First-principles data

PBEsol predicts that Cu6Pd11AgY18 (#157) has a DOS within ~0.4 eV of EF of 0.687 states/eV per atom. rVV10 predicts that substitutional vanadium on the Nb site (site 1 of 2) in Nb2ZrHf2S10 (#156) (1 in every 6 substituted) has a DOS within ~0.4 eV of EF of 0.322 states/eV per atom, a degree of spin polarisation around EF of 10.87 %, a total spin magnetic moment of the cell of 2.628 μB and a largest on-site spin moment of 1.678 μB. LDA gives substitutional Na on the Li site in InMgLi2 (#225) (1 in every 16 substituted) a DOS within ~0.4 eV of EF of 0.293 states/eV per atom. PBEsol gives substitutional Ca on the Mg site in Ir2Sc3Mg (#123) (1 in every 4 substituted) a DOS within ~0.4 eV of EF of 0.669 states/eV per atom. PBEsol gives a neutral Zr-on-Cu antisite defect in CuZr2P (#38) (supercell of 28 atoms) a DOS within ~0.4 eV of EF of 0.613 states/eV per atom. vdW-DF3-opt2 gives Sb substituting for Si (4-fold site) in La2AuCu4Si3 (C222) (1 in 9) a DOS within ~0.4 eV of EF of 0.428 states/eV per atom. BEEF-vdW predicts that W5Mo3N8 (#12) has a DOS within ~0.4 eV of EF of 0.367 states/eV per atom. HSE06+D3(BJ) predicts that substitutional Nb on the Ta site (site 2 of 2) in 6R-TaS2 (#160) (x_Nb = 12.5%) (remark: doubtful: the cells may differ in a second way, such as a distortion that only some of them made, so their differences needn't come from the stated change) has a DOS within ~0.4 eV of EF of 0.360 states/eV per atom. vdW-DF3-opt2 gives Pt6Ni2Sr4Si3Ge5 (#42) a DOS within ~0.4 eV of EF of 0.527 states/eV per atom. rVV10 predicts that a neutral Ti-on-Te antisite (next to 1 Mo and 2 W) in W2TiMoTe8 (Pmm2) (24-atom cell) has a DOS within ~0.4 eV of EF of 0.587 states/eV per atom. WC predicts that a neutral Cu interstitial in Na3HgF6 (R3) (30-atom cell) has a DOS within ~0.4 eV of EF of 0.121 states/eV per atom, a degree of spin polarisation around EF of -13.91 %, a total spin magnetic moment of the cell of 1.999 μB and a largest on-site spin moment of 1.076 μB. PBEsol gives a neutral Al vacancy in BaAl2Si2 (I4/mmm) (25-atom cell) a DOS within ~0.4 eV of EF of 0.376 states/eV per atom.